Computed values

formula  symmetry  theory  result  measured
hexagonal lanthanum oxysulphide  -  DFT-HSE06  net magnetization 0.00 Bohr magnetons per atom  -
NaPdAg  Imma  DFT-r2SCAN  density ρ 6.85 g cm⁻³; signed distance to the hull of all other phases (positive above) -11 meV atom⁻¹; energy of cohesion 2.84 eV/atom; DOS at the Fermi level 0.28 per eV per atom  -
Nb2O5  C2  DFT-PBEsol  density ρ 4.62 g cm⁻³  Nb2O5 (phase not stated): density 4.47 g/cm³ (theoretical (fully dense))
Ti2CdC  P63/mmc  DFT-PBEsol  cell volume per atom 14.5 Å³/atom  -